DFT results

ωB97X-D3(BJ) run on post-reactive complex for MoO2F2 + Si2H6 → MoH(O)2F + SiH3SiH2F (ligand exchange, gas phase), singlet state finished: entropy relative to the separated reactants at 298 K and 1 bar = -140.9 J/(mol K), overall charge on the first reactant's atoms by Hirshfeld (stockholder) partitioning = -0.12 e
r2SCAN run on hexagonal ruthenium metal (Ru) (space group P63/mmc), isolated [2-1-10] wire in vacuum, 0.62 nm in diameter,, 6 atoms/cell, 300 K, I ∥ wire axis (remark: not checked against measurements; magnetic here, unlike the bulk, perhaps spuriously; functionals differ widely on its moments) finished: Sharvin conductance at a Fermi-level offset of -0.2 eV = 5.45 G₀, Sharvin conductance at a Fermi-level offset of -0.1 eV = 4.72 G₀, Sharvin conductance at a Fermi-level offset of +0.1 eV = 4.76 G₀, Sharvin conductance at a Fermi-level offset of +0.2 eV = 4.83 G₀
HSE06 ΔSCF on r²SCAN geometries run on amorphous In-Ga-Zn-O (In:Ga:Zn = 1:1:2), O atom (neighbours Zn at 1.95 Å (which has 4 O), Ga at 1.98 Å (5 O), Zn at 2.08 Å (4 O), In at 2.48 Å (6 O)), undefected host, quenched structure no. 6 (remark: not checked against measurements; a learned potential made the glass) finished: ΔE_B(O 1s) with respect to the pristine-film O average = -0.37 eV
ωB97M-V//ωB97X-D3(BJ) run on gas-phase reaction MoO2Br2 + Si(OH)(NH2)3 → MoO(OSi(NH2)3)(OH)Br2, second reactant: a molecular model of a silanol on nitride; surface modeled: silicon nitride (remark: another of the model's groups binds in the highest saddle, which may lie too low) finished: Eckart tunneling coefficient of the highest-lying transition state at 100 °C = 1.9, Eckart tunneling coefficient of the highest-lying transition state at 200 °C = 1.5, Eckart tunneling coefficient of the highest-lying transition state at 300 °C = 1.3, Eckart tunneling coefficient of the highest-lying transition state at 400 °C = 1.2
harmonic transition-state theory on optB88-vdW//rev-vdW-DF2 run on reaction TaNBr* + H* → TaN* + HBr* on N-terminated ε-TaN(10-11) (remark: the same calculation in rev-vdW-DF2 missed its lab check on barriers; probably too high; only an estimate, as no saddle converged) finished: log10 k_fwd (s⁻¹ per site, unit coverages) at 200 °C = -21.7, log10 k_fwd (s⁻¹ per site, unit coverages) at 300 °C = -15.5, log10 k_fwd (s⁻¹ per site, unit coverages) at 400 °C = -11.0, 300 °C reverse rate constant per site at unit coverages, log10(k/s⁻¹) = 7.9
scalar-relativistic PBE0 run on isolated neutral Mn–Rb atom pair, lowest-energy state found, with respect to the isolated atoms (remark: not checked against measurements) finished: V(r = 1.2 Å) = 50.23 eV, V(r = 1.3 Å) = 33.49 eV, V(r = 1.4 Å) = 22.62 eV, V(r = 1.5 Å) = 15.56 eV, V(r = 1.6 Å) = 10.99 eV, V(r = 1.8 Å) = 5.775 eV
r²SCAN+rVV10 run on hydroxylated ZrO2(-111) in the monoclinic phase, with 4.5 bridging OH/nm², reaction O-H* + MoCl5 → O-MoCl4* + HCl at a full inhibitor layer of butylphosphonic acid (bound by BuPO3H2 + OH* → PC4H10O3* + H2O; 4.5 per nm²), less one molecule per cell,, surface cell area 1.33 nm² (remark: not checked against measurements; an unconfirmed saddle; the reference layer relaxed to a lower form) finished: ΔE‡ relative to the separated reactants = 0.72 eV, activation energy E_a referenced to the adsorbed state = 1.41 eV, ΔE_TS, inhibited minus uninhibited surface, each at its best site = 2.81 eV
r2SCAN run on N_O in low-density a-InGaZnO4 (5.24 g/cm³), O site originally coordinated by Ga (1.82 Å) and two In (2.15, 2.19 Å), E_F at the CBM, referenced to ½N2 and ½O2 (remark: a learned potential made the glass; not checked against measurements, and a related check on crystals missed; a single hole may be bound too weakly; one site in one model) finished: formation energy in charge state 0 = 4.75 eV
PBEsol run on wz-ZnO:Na,Sc with 4.17% Na and 4.17% Sc as percentages of all cation sites, σ = 0, Zn44Na2Sc2O48 SQS (one configuration), homogeneous P reversal, wurtzite → h-BN-like → inverted wurtzite (remark: not checked against measurements) finished: polarization reversal barrier = 94.0 meV per formula unit, ΔE between final and initial polarization states, E_final − E_initial, with dopants kept on their original sites = 3.1 meV per formula unit, spontaneous polarisation along c, taken as half the switched charge = 83.3 μC/cm²
rev-vdW-DF2 run on Ni(CH2CHCH2)Cp adsorbed on Ni-terminated δ-Ni2Si(100) (axes b < a < c) finished: shortest adsorbate-to-substrate Ni–Si bond distance = 2.29 Å, shortest nickel-nickel bond from adsorbate to surface = 2.60 Å, shortest adsorbate-to-substrate C–Ni bond distance = 2.07 Å, longest C–C bond in the adsorbed species = 1.48 Å, longest Ni-C bond length in the adsorbate = 2.08 Å
r²SCAN+rVV10 run on a free-standing (111) film of 5 cation layers cut from cubic (fluorite, Fm-3m) CeO2, with 3 H2O taken up on each face per 51 Å² cell (remark: not checked against measurements; sensitive to the arrangement of H) finished: average bond length of 3-fold cation-coordinated OH at the termination with the higher vacuum level = 2.52 Å, average Bader charge of OH bridging 3 cations on the termination with the higher vacuum level = -0.68 e, mean bond length of H2O with 1 nearest-neighbour cation at the face of higher vacuum energy = 2.59 Å, mean Bader charge on H2O coordinated to 1 cation on the higher-vacuum-level side = 0.00 e
transition-state theory on r²SCAN+rVV10 run on free sheet of graphene, etch step O3(g) → O (on 2 C) + O2 (near the surface, with no covalent bond to it) (O3 breaking its O-O bond), 1.30 nm² supercell (remark: not checked against measurements; its electronic state is in doubt) finished: log10 of the rate of passing over the activation barrier in s⁻¹ per available site, gas reactant at 1 Torr, 25 °C = -4.6, log10 of the rate of passing over the activation barrier in s⁻¹ per available site, gas reactant at 1 Torr, 250 °C = -1.8, log10 of the rate of passing over the activation barrier in s⁻¹ per available site, gas reactant at 1 Torr, 600 °C = -0.1, log10 k_ads→TS (s⁻¹) at 25 °C, adsorbed state as reactant = -0.7, log10 k_ads→TS (s⁻¹) at 250 °C, adsorbed state as reactant = 4.5, log10 k_ads→TS (s⁻¹) at 600 °C, adsorbed state as reactant = 7.3